{"formula": "bixbyite indium oxide", "case": "substitutional Zn on the In site (Zn_In), charge 0, spin 1/2, on the In site with 6 O at a mean 2.19 Å, about C2 symmetry, nucleus: In with 6 O at 2.12 to 2.24 Å, 2.24 Å from the atom with the most spin, mean of 2 alike", "xc": "r2SCAN on HSE06 geometries", "remark": "a lower, rearranged state exists; the isotropic part lacks core polarization", "isotropic ¹¹⁵In hyperfine coupling a [MHz]": -67.9, "axial ¹¹⁵In hyperfine coupling b (A∥ = a + 2b) [MHz]": -0.65}
{"formula": "monoclinic IGZO (InGaZnO4)", "sg": "P2/m", "case": "pair made of antisite Zn on the Ga sublattice and the H interstitial (Zn_Ga–H_i), Ga and Zn ordered in rows, charge +1, spin 1/2, about C1 symmetry, nucleus: In with 6 O at 2.15 to 2.24 Å, 4.66 Å from the atom with the most spin", "xc": "r2SCAN on HSE06 geometries", "remark": "the isotropic part lacks core polarization", "isotropic ¹¹⁵In hyperfine coupling a [MHz]": -38.7, "axial ¹¹⁵In hyperfine coupling b (A∥ = a + 2b) [MHz]": 0.53}